First-principles data

Q: What does GGA-PBEsol give for the (010) face of GeSi2C2Sn (space group No. 8) (d_slab = 5.1 Å)?
A: The work function φ is 5.01 eV.

Task: estimate the GGA-PBEsol result for HfTaC2 (space group R-3m).
Answer: DOS near E_F (about ±0.4 eV) 0.267 states/eV per atom